Compound  Space group  Case  Theory  Lowest q = 0 optical phonon frequency ν_opt (minus sign if imaginary) [cm^-1]
Ta2ZnPb  #47  -  PET-OMat-S (machine-learned potential)  -53.43
ZnSiN2  R3m  -  DFT (PBE)  164.4
SiI3  #12  -  r2SCAN+D3(BJ)  20.42
InGaPAs  #160  (0001) plane strained biaxially by +1.2%  DFT (LDA)  54.58
β-CuPd  -  (001) in-plane biaxial strain of +2%, no out-of-plane cell relaxation  MEAM (force field)  155.0
Ti4AlC2As  #187  -  MACE-MPA-0 (machine-learned potential)  103.4
wurtzite ZnTe  -  -1% [0001] uniaxial strain  DFT (PBEsol)  37.89
O1-NiO2  P-3m1  +1.5% biaxial strain in the (0001) plane, other dimensions held  DFT (LDA)  495.8